Calculated properties

Crystal; Space group; Method; Result
orthorhombic Ir5 Sc2 Sn1; Pbam; DFT-r2SCAN; "Sc-3d N(EF) per eV per Sc atom 0.16; Ir-5d N(EF) per eV per Ir atom 0.45; Sn-5s N(EF) per eV per Sn atom 0.030; Sn-5p N(EF) per eV per Sn atom 0.17"
tetragonal In1 Sc1 Y1; I4mm; DFT-r2SCAN; "Y-4d N(EF) per eV per Y atom 0.57; Sc-3d N(EF) per eV per Sc atom 0.60; In-5s N(EF) per eV per In atom 0.014; In-5p N(EF) per eV per In atom 0.23"
monoclinic Bi1 O6 Pd1 Sr2; P21/c; DFT-r2SCAN; "Sr-4d N(EF) per eV per Sr atom 0.014; Bi-6s N(EF) per eV per Bi atom 0.19; Bi-6p N(EF) per eV per Bi atom 0.025; Pd-4d N(EF) per eV per Pd atom 0.47; O-2p N(EF) per eV per O atom 0.16"
monoclinic Co5 Cr1; C2/m; DFT-r2SCAN; "Cr-3d N(EF) per eV per Cr atom 0.93; Co-3d N(EF) per eV per Co atom 0.88"
monoclinic Au7 Pd3; C2/m; DFT-r2SCAN; "Pd-4d N(EF) per eV per Pd atom 0.27; Au-5d N(EF) per eV per Au atom 0.10"
tetragonal Si1 Ta1 Y1; I4/mmm; DFT-r2SCAN; "Y-4d N(EF) per eV per Y atom 0.56; Ta-5d N(EF) per eV per Ta atom 0.73; Si-3p N(EF) per eV per Si atom 0.23"
Y4Pd2Zn5; P2/m; DFT-r2SCAN; "Y-4d N(EF) per eV per Y atom 0.91; Pd-4d N(EF) per eV per Pd atom 0.12; Zn-3d N(EF) per eV per Zn atom 0.008"
hexagonal Al3 Mg4; P63/m; DFT-r2SCAN; Al-3p N(EF) per eV per Al atom 0.48
cubic Cu1 Rh1 Sr2 Zn6; Fm-3m; DFT-r2SCAN; "Sr-4d N(EF) per eV per Sr atom 0.59; Rh-4d N(EF) per eV per Rh atom 0.45; Cu-3d N(EF) per eV per Cu atom 0.042; Zn-3d N(EF) per eV per Zn atom 0.004"
Mg4Cu2In3; C2/m; DFT-r2SCAN; "Cu-3d N(EF) per eV per Cu atom 0.068; In-5s N(EF) per eV per In atom 0.072; In-5p N(EF) per eV per In atom 0.46"
cubic Al1 K8 Sb4; Fd-3m; r²SCAN+rVV10; "Al-3p N(EF) per eV per Al atom 0.011; Sb-5s N(EF) per eV per Sb atom 0.003; Sb-5p N(EF) per eV per Sb atom 3.15"
orthorhombic In1 Pd14 Pt1; Amm2; DFT-r2SCAN; "Pd-4d N(EF) per eV per Pd atom 1.27; Pt-5d N(EF) per eV per Pt atom 1.32; In-5s N(EF) per eV per In atom 0.10; In-5p N(EF) per eV per In atom 0.16"
tetragonal Cu1 Rh4 Zn5; P4/mmm; DFT-r2SCAN; "Rh-4d N(EF) per eV per Rh atom 0.59; Cu-3d N(EF) per eV per Cu atom 0.053; Zn-3d N(EF) per eV per Zn atom 0.017"
tetragonal Bi9 La2 Sr1; P4/mmm; r²SCAN+rVV10; "Sr-4d N(EF) per eV per Sr atom 0.23; La-5d N(EF) per eV per La atom 0.45; La-4f N(EF) per eV per La atom 0.20; Bi-6s N(EF) per eV per Bi atom 0.035; Bi-6p N(EF) per eV per Bi atom 0.50"
monoclinic Br1 Cs3 I1; P21/m; r²SCAN+rVV10; "I-5p N(EF) per eV per I atom 0.016; Br-4p N(EF) per eV per Br atom 0.016"
Ta5Mo4Au; P4/mmm; DFT-r2SCAN; "Ta-5d N(EF) per eV per Ta atom 0.80; Mo-4d N(EF) per eV per Mo atom 0.66; Au-5d N(EF) per eV per Au atom 0.35"
monoclinic Al1 Au6 In1 Sr2; C2/m; DFT-r2SCAN; "Sr-4d N(EF) per eV per Sr atom 0.44; Au-5d N(EF) per eV per Au atom 0.095; In-5s N(EF) per eV per In atom 0.058; In-5p N(EF) per eV per In atom 0.83; Al-3p N(EF) per eV per Al atom 0.69"
tetragonal Ba1 Pb3 Pt1; I4mm; DFT-r2SCAN; "Ba-5d N(EF) per eV per Ba atom 0.27; Pt-5d N(EF) per eV per Pt atom 0.22; Pb-6s N(EF) per eV per Pb atom 0.038; Pb-6p N(EF) per eV per Pb atom 0.34"
NiRhAsO6; P-31c; r²SCAN+U; "Ni-3d N(EF) per eV per Ni atom 0.023; Rh-4d N(EF) per eV per Rh atom 0.50; As-4s N(EF) per eV per As atom 0.011; As-4p N(EF) per eV per As atom 0.007; O-2p N(EF) per eV per O atom 0.11"
MnPt3Ga2; C2/m; DFT-r2SCAN; "Mn-3d N(EF) per eV per Mn atom 0.19; Pt-5d N(EF) per eV per Pt atom 0.15; Ga-4s N(EF) per eV per Ga atom 0.039; Ga-4p N(EF) per eV per Ga atom 0.18"
orthorhombic Bi1 Hf1; Pmmn; r²SCAN+rVV10; "Hf-5d N(EF) per eV per Hf atom 0.47; Bi-6s N(EF) per eV per Bi atom 0.029; Bi-6p N(EF) per eV per Bi atom 0.23"
rhombohedral Au2 Cu1 Pt1; R3m; DFT-r2SCAN; "Pt-5d N(EF) per eV per Pt atom 0.62; Cu-3d N(EF) per eV per Cu atom 0.13; Au-5d N(EF) per eV per Au atom 0.084"
Mg3Pd2Ag3; P-62m; DFT-r2SCAN; "Pd-4d N(EF) per eV per Pd atom 0.12; Ag-4d N(EF) per eV per Ag atom 0.034"
tetragonal Ag1 Hf2 Zn1; P4mm; DFT-r2SCAN; "Hf-5d N(EF) per eV per Hf atom 0.37; Ag-4d N(EF) per eV per Ag atom 0.035; Zn-3d N(EF) per eV per Zn atom 0.006"
CuPt-ordered InGaSb2; -; r²SCAN+rVV10; "In-5s N(EF) per eV per In atom 0.00; In-5p N(EF) per eV per In atom 0.001; Ga-4s N(EF) per eV per Ga atom 0.00; Ga-4p N(EF) per eV per Ga atom 0.001; Sb-5s N(EF) per eV per Sb atom 0.00; Sb-5p N(EF) per eV per Sb atom 0.005"
orthorhombic Nb1 Ru4 Ti3; Pmmm; DFT-r2SCAN; "Ti-3d N(EF) per eV per Ti atom 0.37; Nb-4d N(EF) per eV per Nb atom 0.52; Ru-4d N(EF) per eV per Ru atom 0.18"
Cu3Au-type TiZn3; -; DFT-r2SCAN; "Ti-3d N(EF) per eV per Ti atom 1.72; Zn-3d N(EF) per eV per Zn atom 0.015"
Zr2Au4Al3; Cmce; DFT-r2SCAN; "Zr-4d N(EF) per eV per Zr atom 1.34; Au-5d N(EF) per eV per Au atom 0.12; Al-3p N(EF) per eV per Al atom 0.28"
tetragonal In1 Pd3 Pt4; I4/mmm; DFT-r2SCAN; "Pd-4d N(EF) per eV per Pd atom 1.20; Pt-5d N(EF) per eV per Pt atom 1.23; In-5s N(EF) per eV per In atom 0.12; In-5p N(EF) per eV per In atom 0.11"
YAg7Al5; Imm2; DFT-r2SCAN; "Y-4d N(EF) per eV per Y atom 1.02; Ag-4d N(EF) per eV per Ag atom 0.052; Al-3p N(EF) per eV per Al atom 0.29"
rhombohedral Ru3 Si7 Y1; R-3c; DFT-r2SCAN; "Y-4d N(EF) per eV per Y atom 0.48; Ru-4d N(EF) per eV per Ru atom 0.55; Si-3p N(EF) per eV per Si atom 0.30"
tetragonal Ge3 Pd1 Pt4 Sr2; P-4m2; DFT-r2SCAN; "Sr-4d N(EF) per eV per Sr atom 0.33; Pd-4d N(EF) per eV per Pd atom 0.51; Pt-5d N(EF) per eV per Pt atom 0.42; Ge-4s N(EF) per eV per Ge atom 0.062; Ge-4p N(EF) per eV per Ge atom 0.51"